DFT results

| Crystal | Space group | Case | Theory | Electronic density of states near the Fermi level (within about 0.2 eV) [states/eV per atom] |
|---|---|---|---|---|
| TiIr2B4 | Immm | on the lattice of TiCo2B4 | r²SCAN | 0.340 |